Computed values

Si(111), with one H on each top Si atom, then modified (H replaced by Cl: 7.8 per nm²), recoil ejection of SiCl from the surface, kick along the outward normal to the group SiCl as a whole, which has 3 Si-Si bonds to the surface and whose Si lies 2.06 Å below the highest atom, 1.15 nm² cell at 0 K, one trajectory after a recoil of 8.435 eV by r2SCAN molecular dynamics → z(140.08 fs) − z(0) for SiCl 3.51 Å, z(181.07 fs) − z(0) for SiCl 4.02 Å